Simulation summary

We ran DFT (r2SCAN) on PtCuZn (Imm2) and found that its number of 5d electrons per platinum atom in filled states is 9.3, its centre of gravity of the occupied Pt 5d states with respect to the Fermi energy is -3.32 eV, its number of 3d electrons per copper atom in filled states is 9.8, its centre of gravity of the occupied Cu 3d states with respect to the Fermi energy is -2.75 eV, its number of 3d electrons per zinc atom in filled states is 10 and its centre of gravity of the occupied Zn 3d states with respect to the Fermi energy is -7.49 eV.
We ran DFT (r2SCAN) on ordered SrMg2.5Zn2.5 (Pmmm) and found that its Mg–Zn nearest-neighbor distance is 2.78 Å, its Mg–Mg nearest-neighbor distance is 2.94 Å and its Sr–Mg nearest-neighbor distance is 3.24 Å.
We ran DFT (r2SCAN) on Zr2Pt3 (Cmcm) and found that its volume-specific absorption cross-section σ_abs/V of a small sphere in H₂O (400–700 nm) is 10 μm²/μm³ and its volume-specific absorption cross-section σ_abs/V of a small sphere in H₂O (700–1350 nm) is 7.8 μm²/μm³.
When TmPt2B (P6222) is calculated with DFT (r2SCAN), the volume-specific absorption cross-section σ_abs/V of a small sphere in H₂O (400–700 nm) is 14 μm²/μm³ and the volume-specific absorption cross-section σ_abs/V of a small sphere in H₂O (700–1350 nm) is 4.6 μm²/μm³.
When AgCuVO4 (Pnma) is calculated with r2SCAN shifted to the HSE06 gap, the static refractive index n(0) is 2.27, the electronic part of the relative permittivity (ε_el) is 5.14, the refractive index at a wavelength of 589 nm is 2.38, the long-wavelength birefringence is 0.138, the optical birefringence at 589 nm is 0.207 and the Abbe value is 12.
We ran DFT (r2SCAN) on La2YScS6 (P21/c) and found that its splitting of the top two valence bands is 0.12 eV.
We ran DFT (r2SCAN) on CaRuSi (P4/nmm) and found that its formation enthalpy is -0.72 eV/atom.
When AuNp2I8 (P-1) is calculated with r2SCAN+rVV10, the Np spin moment magnitude (with SOC) is 3.34 μB and the net spin moment μ_S from a spin-orbit calculation is 6.78 μB per formula unit.